Computed values

Task: estimate the rev-vdW-DF2 result for CH3OH on the (321) surface of molybdenum precovered with 3.0 (CH3)3CN species per nm² (1.67 nm² cell) (remark: the layer has a lower arrangement that the search missed; the search may have missed a lower arrangement of the layer).
Answer: net adsorbate charge (Bader partitioning of the electron density) -0.06 e, ΔΦ_ads -0.23 eV and maximum harmonic vibrational wavenumber of the adsorbate 3146 cm⁻¹

Task: estimate the rev-vdW-DF2 result for cyclo[CCCHCHCHCH] adsorbed on Si/Ti-terminated Ti5Si3(0001) (remark: the program warned about an electronic state).
Answer: net adsorbate charge (Bader partitioning of the electron density) -1.57 e, ΔWF on adsorption, 1.44 nm² per adsorbate -0.40 eV and maximum harmonic vibrational wavenumber of the adsorbate 3101 cm⁻¹

Q: What does rev-vdW-DF2 give for atomic Cl adsorbed on Si-terminated C54-TiSi2(111) precovered with 3.9 (Cp) per nm² (1.82 nm² cell) (remark: the surface itself rearranges; the layer has a lower arrangement that the search missed)?
A: The net adsorbate charge (Bader partitioning of the electron density) is -0.70 e, the ΔΦ_ads is 0.01 eV and the maximum harmonic vibrational wavenumber of the adsorbate is 236 cm⁻¹.

Task: estimate the rev-vdW-DF2 result for I adatom on Rh(111) precovered with 9.9 F atoms per nm² (1.01 nm² cell).
Answer: net adsorbate charge (Bader partitioning of the electron density) 0.33 e, ΔΦ_ads -0.67 eV and maximum harmonic vibrational wavenumber of the adsorbate 150 cm⁻¹

Q: What does r2SCAN+rVV10 give for SiMe3(NMe2) adsorbed on bare tetragonal SrTiO3(001), SrO-ended (coverage 0.83 per nm², intact) (remark: the real surface's reconstruction is left out)?
A: The Bader net charge on the adsorbed molecule or its fragments is -0.06 e and the vacuum energy level shift on adsorption is -0.15 eV.

Task: estimate the rev-vdW-DF2 result for the CH3OH adsorbate on Ir(211) precovered with acetylacetonate (acac) at an areal density of 1.6 nm⁻² (1.82 nm² cell, acac: acetylacetonate) (remark: the layer has a lower arrangement that the search missed; the search may have missed a lower arrangement of the layer).
Answer: net adsorbate charge (Bader partitioning of the electron density) 0.10 e, ΔΦ_ads 0.01 eV and maximum harmonic vibrational wavenumber of the adsorbate 3034 cm⁻¹

Q: What does rev-vdW-DF2 give for SiH2Cl on the CO-modified NiSi2(111) slab (silicon termination, initial CO surface density 7.8 per nm²) (1.15 nm² cell) (remark: the surface itself rearranges; the layer rearranges into a lower form than its reference; the layer has a lower arrangement that the search missed; the layer is metastable)?
A: The net adsorbate charge (Bader partitioning of the electron density) is 0.01 e, the ΔΦ_ads is 0.03 eV and the maximum harmonic vibrational wavenumber of the adsorbate is 2174 cm⁻¹.

Task: estimate the rev-vdW-DF2 result for CH3C(C)NCCH2 adsorbed on Al/Cu-terminated η2-CuAl(001) (axes b < c < a).
Answer: net adsorbate charge (Bader partitioning of the electron density) -2.96 e, ΔWF on adsorption, 1.23 nm² per adsorbate -0.21 eV and maximum harmonic vibrational wavenumber of the adsorbate 3049 cm⁻¹

Q: What does rev-vdW-DF2 give for AlH3(N(CH3)3) adsorbed on Al-terminated θ-CuAl2(001) precovered with 2.2 hfac per nm² (1.83 nm² cell, hfac: hexafluoroacetylacetonate) (remark: the surface itself rearranges; the layer rearranges into a lower form than its reference; the layer has a lower arrangement that the search missed; the search may have missed a lower arrangement of the layer)?
A: The net adsorbate charge (Bader partitioning of the electron density) is -0.06 e, the ΔΦ_ads is -0.76 eV and the maximum harmonic vibrational wavenumber of the adsorbate is 3104 cm⁻¹.

Q: What does r2SCAN+rVV10 give for dicobalt hexacarbonyl tert-butylacetylene adsorbed on bare InP(110) (coverage 0.68 per nm², intact)?
A: The Bader net charge on the adsorbed molecule or its fragments is -0.07 e and the vacuum energy level shift on adsorption is -0.85 eV.

Q: What does rev-vdW-DF2 give for CH2N adspecies on the Al termination of NiAl(100)?
A: The net adsorbate charge (Bader partitioning of the electron density) is -2.04 e, the ΔWF on adsorption, 1.0 nm² per adsorbate is -0.01 eV and the maximum harmonic vibrational wavenumber of the adsorbate is 2929 cm⁻¹.

Task: estimate the r2SCAN+rVV10 result for BCl3 adsorbed on Cu(100), with half a layer of Cl in fourfold hollows (c(2×2)) (coverage 0.99 per nm², intact).
Answer: Bader net charge on the adsorbed molecule or its fragments 0.00 e and change in work function on adsorption (ΔΦ) 0.02 eV

Q: What does rev-vdW-DF2 give for HCl adsorbed on Si-terminated IrSi(011) (axes b < a < c) precovered with 10.2 P per nm² (1.57 nm² cell)?
A: The net adsorbate charge (Bader partitioning of the electron density) is -0.06 e, the ΔΦ_ads is 0.12 eV and the maximum harmonic vibrational wavenumber of the adsorbate is 2470 cm⁻¹.

Q: What does rev-vdW-DF2 give for the CH3CNCH adsorbate on the Co/Si-terminated CoSi2(110) facet?
A: The net adsorbate charge (Bader partitioning of the electron density) is -1.52 e, the ΔWF on adsorption, 1.21 nm² per adsorbate is -0.17 eV and the maximum harmonic vibrational wavenumber of the adsorbate is 3017 cm⁻¹.

Q: What does r2SCAN+rVV10 give for atomic N adsorbed on fluorinated wurtzite ZnO(0001), with 5.6 bridging F per nm² (coverage 0.92 per nm²) (remark: the slab has an unscreened polarization field; a bond of the surface opens)?
A: The Bader net charge on the adsorbed molecule or its fragments is -0.45 e, the vacuum energy level shift on adsorption is 0.05 eV and the adsorbate magnetic moment, Hirshfeld spin analysis, magnitude is 0.67 Bohr magnetons.

Task: estimate the rev-vdW-DF2 result for SiH4 adsorption on the Ru/Si-terminated CsCl-type RuSi(110) surface bearing 8.2 Cl per nm² (0.97 nm² cell) (remark: the surface itself rearranges; the layer has a lower arrangement that the search missed; the search may have missed a lower arrangement of the layer).
Answer: net adsorbate charge (Bader partitioning of the electron density) 0.18 e, ΔΦ_ads -0.30 eV and maximum harmonic vibrational wavenumber of the adsorbate 2212 cm⁻¹

Q: What does r2SCAN+rVV10 give for MgCp2 adsorbed on Si(100)-(2×1), with one F on each dimer atom (coverage 0.85 per nm², intact)?
A: The Bader net charge on the adsorbed molecule or its fragments is 0.06 e and the vacuum energy level shift on adsorption is -0.21 eV.

Task: estimate the r2SCAN+rVV10 result for O2 adsorbed on TiN(111) terminated by a complete F layer on the sites of the next N layer (coverage 1.08 per nm², intact) (remark: an idealized termination; a bond of the surface opens).
Answer: Bader net charge on the adsorbed molecule or its fragments -1.21 e, change in work function on adsorption (ΔΦ) 0.82 eV and adsorbate magnetic moment, Hirshfeld spin analysis, magnitude 0.00 Bohr magnetons

Task: estimate the rev-vdW-DF2 result for N(CH3)2 on NbSi2(10-12) with Si termination and an N precoverage of 5.9 per nm² (1.53 nm² cell) (remark: the surface itself rearranges; the layer has a lower arrangement that the search missed).
Answer: net adsorbate charge (Bader partitioning of the electron density) -0.69 e, ΔΦ_ads -0.40 eV and maximum harmonic vibrational wavenumber of the adsorbate 3063 cm⁻¹

Task: estimate the r2SCAN+rVV10 result for SiMe3(NMe2) adsorbed on fluorinated MgO(111), with 13.1 bridging F per nm² (coverage 1.09 per nm², intact).
Answer: Bader net charge on the adsorbed molecule or its fragments 0.03 e and vacuum energy level shift on adsorption -0.12 eV

Task: estimate the rev-vdW-DF2 result for the CoCl/CoSi(100) adsorption system (Co/Si-terminated, 3.4 N(CH3)2/nm² preadsorbed) (1.17 nm² cell).
Answer: net adsorbate charge (Bader partitioning of the electron density) -0.43 e, ΔΦ_ads 0.27 eV and maximum harmonic vibrational wavenumber of the adsorbate 323 cm⁻¹

Q: What does r2SCAN+rVV10 give for SiMe2(NMe2)2 adsorbed on chlorinated monoclinic HfO2(-111), with 2.3 terminal Cl and 6.9 bridging Cl per nm² (coverage 0.76 per nm², intact)?
A: The Bader net charge on the adsorbed molecule or its fragments is 0.03 e and the vacuum energy level shift on adsorption is -0.19 eV.

Task: estimate the rev-vdW-DF2 result for MoBr4 adsorbed on Si-terminated Mo3Si(110) precovered with 17.7 Mo per nm² (1.35 nm² cell) (remark: an adsorbed state may be short-lived; it may split as it lands).
Answer: net adsorbate charge (Bader partitioning of the electron density) -1.46 e, ΔΦ_ads -0.02 eV and maximum harmonic vibrational wavenumber of the adsorbate 227 cm⁻¹

Q: What does r2SCAN+rVV10 give for iPrOH adsorbed on Ge(100)-(2×1), with one OH and one H on each dimer, and every OH on the same side of the row (coverage 0.78 per nm², intact)?
A: The Bader net charge on the adsorbed molecule or its fragments is 0.01 e and the vacuum energy level shift on adsorption is 0.04 eV.

Task: estimate the rev-vdW-DF2 result for CHCHCH adspecies on the Al termination of Ni2Al3(10-11).
Answer: net adsorbate charge (Bader partitioning of the electron density) -2.27 e, ΔWF on adsorption, 1.21 nm² per adsorbate -0.17 eV and maximum harmonic vibrational wavenumber of the adsorbate 2985 cm⁻¹

Task: estimate the r2SCAN+rVV10 result for GeH4 adsorbed on GaN(0001), with OH on three in four of the top Ga atoms and H2O on the rest (coverage 0.95 per nm², intact) (remark: the slab has an unscreened polarization field; the surface is metastable, as it has a lower form).
Answer: Bader net charge on the adsorbed molecule or its fragments 0.01 e and vacuum energy level shift on adsorption 0.06 eV

Q: What does r2SCAN+rVV10 give for aniline adsorbed on bare Au(111) (coverage 0.86 per nm², intact) (remark: the real surface's reconstruction is left out)?
A: The Bader net charge on the adsorbed molecule or its fragments is 0.18 e and the change in work function on adsorption (ΔΦ) is -0.94 eV.

Task: estimate the r2SCAN+rVV10 result for HBr on hydroxyl-covered monoclinic ZrO2 (-111) with μ1-OH, bridging OH and H2O densities of 2.3, 2.3 and 2.3 nm⁻², respectively (coverage 0.75 per nm², intact) (remark: at best metastable, as a reacted form is lower in r2SCAN+rVV10).
Answer: Bader net charge on the adsorbed molecule or its fragments 0.04 e and vacuum energy level shift on adsorption -0.23 eV

Task: estimate the rev-vdW-DF2 result for Ru(Me-amd) adsorbed on Al/Ru-terminated RuAl(110) (Me-amd: N,N'-dimethylacetamidinate).
Answer: net adsorbate charge (Bader partitioning of the electron density) -0.27 e, ΔWF on adsorption, 1.01 nm² per adsorbate -1.20 eV and maximum harmonic vibrational wavenumber of the adsorbate 3050 cm⁻¹

Q: What does rev-vdW-DF2 give for the CH/CoAl(110) adsorption system (Al/Co-terminated, 4.4 AlCl/nm² preadsorbed) (0.91 nm² cell)?
A: The net adsorbate charge (Bader partitioning of the electron density) is -0.85 e, the ΔΦ_ads is -0.14 eV and the maximum harmonic vibrational wavenumber of the adsorbate is 2973 cm⁻¹.

Task: estimate the rev-vdW-DF2 result for CH2OH on the (10-15) surface of ruthenium precovered with 8.9 CO species per nm² (1.35 nm² cell) (remark: the search may have missed a lower arrangement of the layer).
Answer: net adsorbate charge (Bader partitioning of the electron density) -0.12 e, ΔΦ_ads -0.33 eV and maximum harmonic vibrational wavenumber of the adsorbate 3463 cm⁻¹

Task: estimate the r2SCAN+rVV10 result for EtOH adsorbed on β-Si3N4(10-10) with 4.5 NH2 and 4.5 NH per nm² (coverage 0.76 per nm², intact).
Answer: Bader net charge on the adsorbed molecule or its fragments -0.05 e and vacuum energy level shift on adsorption 0.15 eV